Simulation summary

PBEsol gives monoclinic Bi3As5Te6 [Pm, monoclinic] an average volume per atom of 28.3 Å3/atom. PBEsol predicts that monoclinic Y5AgSeS3 [Cm, monoclinic] has an average volume per atom of 21.7 Å3/atom.